Q: What does r²SCAN+rVV10 give for a substrate-free HfO$_2$ film with a thickness of 6 cation layers, cut parallel to the (100) plane of the polar Pca21 crystal (polarization axis c, 1×2 in-plane supercell, no surface passivation, 2 Hf replaced by Nd plus 1 O vacancy per 51 Å², substitution one cation layer below the outermost) (remark: not checked against measurements; the doped film is only metastable)?
A: The mean CN_eff(Nd) is 6.1, the average bond length d$_{avg}$ at the Nd site is 2.364 angstrom, the mean net atomic charge of Nd from Bader analysis is 2.13 e, the smallest neodymium–neodymium spacing is 3.52 angstrom, the shortest Nd–V_O distance is 1.99 angstrom and the mean bond-vector change far from the dopant atoms is 0.02 angstrom.